Simulation summary

1. the gas-phase silylation TaCl5 + SiH4 → Ta(SiH3)Cl4 + HCl: CCSD(T)//ωB97X-D3(BJ) (remark: not checked against measurements) ΔH of reaction at 298 K 118.3 kJ mol⁻¹
2. the gas-phase dissociative ionization e⁻ + GeClBr3 → GeBr3 + Cl⁺ + 2 e⁻: r2SCAN-D4//ωB97X-D3(BJ) (remark: not checked against measurements) thermodynamic threshold energy at 0 K 16.57 eV
3. bare TiN(100), tricarbonyl(1,3-cyclohexadiene)ruthenium adsorbed on a full inhibitor layer of butylphosphonic acid (bound by BuPO3H2 → PC4H10O3* + ½ H2; 5.6 per nm²), 1.78 nm² cell: rev-vdW-DF2//r2SCAN+rVV10 (remark: not checked against measurements; its electronic state is in doubt) molecular adsorption energy, E(surface + molecule) − E(surface) − E(molecule) -0.32 eV
4. rutile TiO2 in P42/mnm, Si on Ti's site: HSE06 (remark: the host's gap is unsure) E(2+/0) - E_VBM 0.64 eV, E_CBM - E(2+/0) 2.77 eV
5. gaseous Os(PF3)3: ωB97M(2)//PBE0-D3(BJ) (remark: a ground state's spin is unsure) energy of the triplet above the singlet 31.4 kJ mol⁻¹
6. one Cd atom on a freestanding ML h-BN membrane with a single N-site vacancy (V_N): r2SCAN+rVV10 (remark: this method missed its lab check) E_b at the lowest-energy site, relative to the free atom (positive = bound) 0.42 eV, energy at the penetration transition state, referenced to the free atom 4.25 eV, most favourable site energy per Cd atom relative to bulk Cd 0.91 eV, E_TS for penetration vs. bulk Cd 5.58 eV, ΔE_min (ref. adatom on pristine sheet) -0.25 eV, saddle-point energy for permeation through the sheet, relative to an adatom on the pristine sheet 4.42 eV
7. substitutional S impurity at a lattice site 1.2 Å beneath the (110) surface of Rh, structural relaxation displaces sulfur from the site: RPBE on rescaled rev-vdW-DF2 geometries (remark: the same calculation in rev-vdW-DF2 missed its lab check on pure metals) formation energy of substitutional S on the Rh site relative to H₂S(g) − H₂(g) and Rh(s) -0.95 eV, segregation energy relative to the equivalent site 5.2 Å below the surface (negative if this site is favored) -2.27 eV
8. Ga_BV_N in an unsupported honeycomb BN monolayer (h-BN): r2SCAN+rVV10+SOC (remark: such values missed their lab check) E(1+/0) - E_VBM 1.24 eV, defect level ε(+1/0) with respect to the vacuum level -4.80 eV, E(0/1-) - E_VBM 3.77 eV, defect level ε(0/-1) with respect to the vacuum level -2.27 eV
9. dehydrated amorphous SiO₂ with strained, exposed Si sites and 1.4 free OH/nm², surface Si atom (bonded to 3 O, and to O of the adsorbate; 1.0 Å below the adsorbate-free surface's top heavy atom) beside adsorbed atomic O, θ = 0.69 nm⁻²: r2SCAN on r2SCAN+rVV10 geometries (remark: one small patch, and a learned potential made the glass; the surface is metastable, as it has a lower form; a bond of the surface opens) initial-state Bader charge of Si (no core hole) 3.20 e, final-state partial charge on Si from Bader analysis, including the charge of the core hole 3.40 e
10. MgO in Fm-3m, Sn on Mg's site, neutral: PBEsol Sn self-force constant (same in all directions) 13.3 eV/Å²
11. gas-phase reaction SiH3Br → SiH2 + HBr: transition-state theory on PBE0-D3(BJ) (remark: not checked against measurements; the saddle lies below the separated products) log10 k∞ (s⁻¹) at 200 °C -18.1, log10 k∞ (s⁻¹) at 300 °C -12.0, log10 k∞ (s⁻¹) at 400 °C -7.9
12. orthorhombic Ni₂Si in Pnma, no. 62, substitutional O (O_Ni) in the off-centre configuration, Ni 4c site with nearest-neighbor Si at 2.29 Å: r2SCAN (remark: another form has nearly the same energy) relaxation volume in a 192-site supercell 3.4 Å^3, shortest defect–Si distance 1.68 Å, off-centre displacement of the O defect atom from its site 1.03 Å, Bader charge on the O point-defect atom -1.61 e
13. bare Cu(111), O atom (in Cl3MoO; bonded to Mo) of the adsorbed product of the step MoOCl4 → MoOCl3* + Cl*, coverage 1.14 per nm²: PBEsol ΔSCF on r2SCAN+rVV10 geometries (remark: not checked against measurements; may be in another magnetic state; the product may have lower forms) O 1s XPS chemical shift referenced to O bonded to Mo in the free MoOCl₄ molecule after addition of the adsorbate-free surface's work function -3.98 eV
14. perovskite SrTiO3 with 1 La for Sr and 1 Na for Sr in 4 formula units, lowest arrangement found, stress-free, space group Amm2, pseudocubic axes a ≤ b ≤ c: LDA (remark: the same calculation in PBEsol on the r2SCAN+rVV10 structure missed its lab check) ε_∞ along a 6.44, high-frequency dielectric constant along b 6.36, high-frequency relative permittivity parallel to the c axis 6.31
15. gaseous AuCl3, name: gold trichloride: ωB97M-V//ωB97X-D3(BJ) positive-ion energy change on relaxing from the neutral's geometry (ion undergoes rearrangement) -1.21 eV, E(anion, optimized) − E(anion, neutral geometry) -0.37 eV
16. reaction RuI* → Ru* + I* on Ru/Si-terminated CsCl-type RuSi(110): RPBE//rev-vdW-DF2 activation energy (E_a) relative to the adsorbed reactant state 0.48 eV